DFT results

compound	space group	functional	formation energy [eV/atom]
Sn2TiO6	P42/mnm, tetragonal	r2SCAN+U	-2.4
Ga2MgGeN4	I-42m, tetragonal	r2SCAN+rVV10	-0.7
Sr6Y2Al4O15	C2	DFT-r2SCAN	-3.3
Mg3Nb2O8	C2/c	DFT-r2SCAN	-3.0
YSi2	P6/mmm	DFT-r2SCAN	-0.5
InZnGd	P63/mmc, hexagonal	DFT-r2SCAN	-0.5
Ge3TeSe2	Cm, monoclinic	r2SCAN+rVV10	-0.1
beta-VTeO4	-	r2SCANh	-1.9